Computed values

compound	symmetry	system	functional	remark	result	experimental value
Rb$_2$Ag$_2$HfSe$_4$	No. 21	-	DFT (LDA)	-	heat of formation -0.96 eV/atom	-
Li2Al	Cmcm	-	WC	-	electronic density of states near the Fermi level (within about 0.2 eV) 0.380 states/eV per atom	-
ScZnGaO$_4$	No. 160	+2.4% biaxial strain in the (0001) plane, other dimensions held	DFT-r2SCAN	-	calculated E$_g$ 2.79 eV	-
ZnTiCl$_6$	No. 148	-	DFT (LDA)	doubtful: it includes the strain energy of another functional's geometry	heat of formation -1.53 eV/atom	-
K$_2$ZrCu$_2$S$_4$	No. 12	-	DFT-HSE06	-	calculated E$_g$ 0.93 eV	-
calcium bismuthide	No. 167	-	DFT-HSE06	doubtful: it includes the strain energy of another functional's geometry	heat of formation -0.91 eV/atom	Ca3Bi2 (phase not stated): formation enthalpy = -126 kcal/mol (298 K)
Co$_6$PtNi$_2$	No. 164	-	AM05	doubtful: it includes the strain energy of another functional's geometry	heat of formation 0.05 eV/atom	-
ScWCr	Imma	-	DFT-PBEsol	-	volume per atom 16.2 Å³/atom	-
MnPt$_{10}$	No. 12	-	PET-OMat-S (machine-learned potential)	-	Voigt–Reuss–Hill shear modulus 57.68 GPa; Young's modulus (Voigt–Reuss–Hill average) 158.7 GPa; VRH Poisson's ratio 0.375; longitudinal acoustic velocity (polycrystalline average) 3.837 km s⁻¹; speed of sound (shear waves, polycrystal) 1.713 km s⁻¹; θ$_D$ from elastic constants 231.3 K	-
C15 ZrFe2	Fd-3m	on the lattice of NpFe2	DFT-PBEsol	-	electronic density of states near the Fermi level (within about 0.2 eV) 1.137 states/eV per atom; spin polarization ratio near the Fermi energy -18.40 %; maximum site-projected spin moment 1.529 μ_B	unstrained ZrFe2 (MgCu2 type, Fd-3m): ordered moment = 1.56 μB (for Fe)
MgHg$_4$S$_4$Te	No. 119	-	MACE-MPA-0 (machine-learned potential)	-	B$_0$ 45 GPa	-
W$_4$Ru$_3$Ir	No. 42	-	AM05	doubtful: it includes the strain energy of another functional's geometry	heat of formation -0.02 eV/atom	-
Sc$_4$Rh$_3$Cu	No. 123	-	DFT (LDA)	-	electronic density of states near the Fermi level (within about 0.2 eV) 0.486 states/eV per atom	-
dicobalt boride	No. 140	-	DFT-PBEsol	-	heat of formation -0.31 eV/atom	-
Ca4MgTe5	R-3m	at 3 GPa	GW (G0W0@PBE)	-	calculated direct gap E$_g$,dir 3.412 eV	-
La$_4$N$_2$O$_3$	No. 12	+2.4% biaxial strain in the (001) plane	SevenNet-l3i5 (machine-learned potential)	-	ΔE vs. the undeformed cell 8.726 meV atom⁻¹; average in-plane stress (σ$_{xx}$ + σ$_{yy}$)/2 (tensile > 0) 2.828 GPa	-